Calculations on a free-standing (100) slab of antipolar orthorhombic (Pbca) Hf0.5Zr0.5O2 with 6 cation layers (indices for lattice parameters 10.0, 5.2 and 5.1 Å, cation planes alternately Hf and Zr, ε_biaxial = -1.5%, pristine surfaces) with r2SCAN+rVV10 (remark: not checked against measurements; it may have no barrier to the lower form; only metastable) yield a surface energy per unit area (mean of both faces, relative to the equally strained crystal) of 2.31 J/m2, a total energy referenced to the zero-strain bulk monoclinic phase (space group P21/c) of 660.2 meV per cation, an excess energy over the most stable geometry identified for the same slab of 133 meV per cation and an abs(E_vac(top face) − E_vac(bottom face)) of 0.40 eV. With r²SCAN, we obtain for Be migration by the interstitial mechanism in MgO (space group Fm-3m) (path: the lowest for long-range travel, charge +2) (remark: not checked against measurements) a lowest principal component of the activation elastic dipole tensor, transition state minus the orientation average of the ground state (positive if the crystal expands) of -6.5 eV, a middle eigenvalue of ΔP = P_saddle − ⟨P_ground state⟩, with ⟨ ⟩ the average over orientations (positive for lattice expansion) of 3.8 eV and a largest principal value of the saddle-point elastic dipole tensor relative to the orientationally averaged ground-state dipole tensor (positive for lattice expansion) of 17.8 eV. Calculations on one Kr atom in amorphous MgSiO3 (at one cell's lowest site, centred 2.3 Å from the nearest atom of the undisturbed glass, closest contact Kr to O 2.71 Å) with PBE0-D3(BJ) on r2SCAN+rVV10 geometries (remark: not checked against measurements; a learned potential made the glass) yield a gas insertion energy E_ins (w.r.t. the free gas, negative for binding) of 1.08 eV. Calculations on the Si–N bond-breaking reaction of SiH(OH)2-NHSiH3 (a cluster representing silicon nitride) with F⁻ and NH4⁺ in water (1 M pre-complexed etchant, +3 explicit H2O, associative route) with ωB97M-V/SMD//B3LYP-D4 (remark: this method missed its lab check; ωB97M-V's Si-N barriers are far below those from measured etch rates) yield a gas-phase electronic contribution to the activation free energy at 25 °C of -57.5 kJ mol⁻¹, a ΔΔG‡_solv (continuum model, 25 °C) of 48.7 kJ mol⁻¹, a ZPE contribution to ΔG‡ at 25 °C of 6.2 kJ mol⁻¹, a thermal correction to ΔH‡ at 25 °C (ZPE not included) of -5.6 kJ mol⁻¹ and an entropic barrier −TΔS‡ at 25 °C of 66.0 kJ mol⁻¹. With r2SCAN+rVV10 on rescaled rev-vdW-DF2 geometries, we obtain for Si absorbed interstitially just under the (110) surface of Nb (Si: 1.6 at./nm², strongest-binding site 2.15–4.3 Å deep) (remark: the same calculation in rev-vdW-DF2 missed its lab check on pure metals; metastable, as a structure with a displaced host atom lies lower) an absorption energy (Si taken from solid Si, negative if exothermic) of 1.70 eV and an energy referenced to silicon adsorbed on the surface of 2.22 eV. With ωB97X-D3(BJ), we obtain for the transition state for the gas-phase protolysis reaction BBr2NH2 + NH3 → BBr(NH2)2 + HBr (singlet PES) a length of the breaking B–Br bond of 2.83 Å, a Mayer bond order of the breaking B–Br bond of 0.39, a length of the breaking H–N bond of 1.08 Å, a Mayer bond order of the breaking H–N bond of 0.74, a length of the forming B–N bond of 1.55 Å and a Mayer bond order between the bond-forming B and N atoms of 0.98. Calculations on the ruthenium interstitial in zircon (ZrSiO4) with r²SCAN yield a Ru–O nearest-neighbour bond length for charge -2 of 2.06 Å. With optB88-vdW//rev-vdW-DF2, we obtain for the reaction NiCl* → Ni* + Cl* on Ni/Si-terminated NiSi(010) (axes b < a < c) (remark: the same calculation in rev-vdW-DF2 missed its lab check; the saddle has no imaginary mode on a rigid slab; the saddle is mainly another motion than the bond's breaking) a transition-state energy relative to the adsorbed reactant of 0.14 eV. With TASK on r2SCAN+rVV10 geometries, we obtain for a zero-bias junction of FE Hf0.5Zr0.5O2(001) (Pca2_1) with Ti-terminated TiN(111) on both sides (8 cation planes thick, ordered alloy, rock-salt TiN strained to fit the film, abrupt single-domain model, polarization counted from cubic fluorite, with 1/2 O removed and 1/2 N added for each outermost cation at its top interface, polarized away from the top interface) (remark: not checked against measurements; the film became distorted at an interface; the reference film became distorted at an interface) a ΔΦBn (top interface, vs. stoichiometric interface) of 0.21 eV. With optB88-vdW//rev-vdW-DF2, we obtain for the reaction Ir(C2H4)2(Cp)* + O* → Ir(C2H4)2* + cyclo[CH(O)CHCHCHCH]* on Ir(211) (remark: this method puts whole depositions too far uphill; an adsorbate's ring lies on the surface, and has nearly left its metal) a ΔEr (each adsorbed species calculated separately) of 0.07 eV. With harmonic transition-state theory on RPBE//rev-vdW-DF2, we obtain for the elementary step Ru(acac)2(CO)2(ads) → Ru(acac)(CO)2(ads) + acac(ads) on O-precovered Ru(10-15) (5.9 O/nm²) (1.69 nm² cell, acac: acetylacetonate) (remark: the layer rearranges into a higher form than its reference, and a lower one may exist; the search may have missed a lower arrangement of the layer; DFT didn't follow the whole path; may be too fast, as any rise to the separated fragments isn't counted; the reactant is unbound in this method, so this means little) a log10(kf/s⁻¹) at 200 °C of 3.0, a log10(kf/s⁻¹) at 300 °C of 4.9 and a log10(kf/s⁻¹) at 400 °C of 6.3. Calculations on one N2 molecule in amorphous-phase Al3O3N (guest in the most stable position of one cell, its centre 1.58 Å from the nearest atom of the empty glass, nearest guest–host pair N–Al at 2.13 Å) with r2SCAN on r2SCAN+rVV10 geometries (remark: not checked against measurements; a learned potential made the glass; bonds of the glass change; for the intact gas, which may also react with the glass) yield a gas insertion energy E_ins (w.r.t. the free gas, negative for binding) of 1.97 eV.